BEEF-vdW gives cubic SrCa$_{3}$Pt (Pm$\bar{3}$m) a ΔE$_{f}$ of -0.46 eV/atom.